Task: estimate the r2SCAN result for Mn$_{3}$CoNi$_{4}$ [#123] ((001)-plane biaxial strain: +3%, cell clamped out of plane).
Answer: magnetization M 1.94 μB/atom

Q: What does PBEsol give for Co$_{5}$Ni$_{3}$Pt$_{2}$ [#38] (sheared by +2.25% between the [010] and [001] axes)?
A: The magnetization M is 1.13 μB/atom.

Q: What does vdW-DF2 give for VPSiO [#26] (remark: not the ground state)?
A: The magnetization M is 0.10 μB/atom.

Q: What does r2SCAN give for Co2Pt3Ni2 [I4mm] (+2.4% uniaxial strain along [110])?
A: The magnetization M is 0.93 μB/atom.